Calculated properties

| crystal | symmetry | case | theory | remark | calculated band gap [eV] |
|---|---|---|---|---|---|
| InBAl2Sb4 | #82 | - | GGA-PBEsol | - | 0.52 |
| CdZn5O6 | C222 | - | RS-DDH+SOC | - | 2.31 |
| KAlSi | P-6m2 | - | r2SCAN0 | - | 1.27 |
| ScTaB4 (scandium tantalum boride) | #191 | - | LDA (VWN) | - | 0.00 |
| Mo-Ir compound MoIr5 | #65 | at 4 GPa | PBEsol+DMFT | - | 0.00 |
| Zn-Al compound ZnAl3 | #12 | - | BEEF-vdW | - | 0.00 |
| LuLiSSe | R-3m | - | HSE06 hybrid DFT | - | 3.01 |
| ZrW2SSe5 | #156 | - | r2SCAN+rVV10 | - | 0.00 |
| ZrReSi (zirconium rhenium silicide) | #189 | - | HSE06 hybrid DFT | - | 0.00 |
| Cs2Hg2Br2I3Cl | #6 | - | HSE06 hybrid DFT | - | 3.18 |
| Sn4CdSe5 (tin cadmium selenide) | #87 | - | r2SCAN meta-GGA | doubtful: so small a gap may close between the k-points | 0.09 |
| ZrNbWN3 (zirconium niobium tungsten nitride) | #164 | - | HSE06 hybrid DFT | - | 0.00 |
| CaInAlCl2F4 | #5 | - | DFT-LDA | - | 3.37 |
| Sr5Se4Te | #71 | - | HSE06 hybrid DFT | - | 2.78 |
| ZrNb5N6 (zirconium niobium nitride) | #187 | - | GGA-PBEsol | - | 0.00 |
| Fr3AtI2Br3Cl3 | #8 | - | HSE06 hybrid DFT | - | 3.02 |